Simulation summary

Q: What does hybrid DFT (HSE06) give for vanadium (V, which isn't a vacancy) on Al's site in rhombohedral LaAlO3 (space group R-3c)?
A: The nearest-neighbour V–O distance, charge state +2 is 1.86 Å, the displacement of V from the lattice site in charge state +2 is 0.00 Å, the nearest-neighbour V–O distance, charge state +1 is 1.87 Å, the displacement of V from the lattice site in charge state +1 is 0.00 Å, the nearest-neighbour V–O distance, charge state 0 is 1.96 Å and the displacement of V from the lattice site in charge state 0 is 0.00 Å.

Task: estimate the DD-RSH-CAM result for substitutional vanadium on the barium site in tetragonal BaO₃Ti (remark: the perfect host is probably unstable at 0 K).
Answer: nearest-neighbour V–O distance, charge state +3 1.53 Å, displacement of V from the lattice site in charge state +3 1.26 Å, nearest-neighbour V–O distance, charge state +1 1.94 Å, displacement of V from the lattice site in charge state +1 1.12 Å, nearest-neighbour V–O distance, charge state 0 2.00 Å and displacement of V from the lattice site in charge state 0 0.88 Å